DFT results

We ran r2SCAN+rVV10 shifted to the HSE06 gap on C₂₆H₂₄CuN₆O₆ (P-1) and found that its refractive index at 589 nm (at 31° from b) is 1.54, its refractive index at 589 nm (at 47° from a) is 1.82 and its refractive index at 589 nm (at 28° from c) is 1.93. We ran r2SCAN shifted to the HSE06 gap on Ga₄Sb₂O₉ (Pbam) and found that its refractive index at 589 nm (along a) is 2.01, its refractive index at 589 nm (along b) is 2.05 and its refractive index at 589 nm (along c) is 2.03. We ran r2SCAN+rVV10 shifted to the HSE06 gap on Rb₄HgAs₂ (R-3m) and found that its refractive index at 589 nm (across c) is 2.55 and its refractive index at 589 nm (along c) is 3.66. When NaCa₂ReN₄ (Pmn2₁) is calculated with r2SCAN shifted to the HSE06 gap, the refractive index at 589 nm (along a) is 2.32, the refractive index at 589 nm (along b) is 2.32 and the refractive index at 589 nm (along c) is 2.26.